formula; symmetry; theory; volume [Å³/atom]
Ta2RuCo5; Cmmm; HSE06; 12.1
U2Co3Si; #194; PET-OMat-S (machine-learned potential); 14.1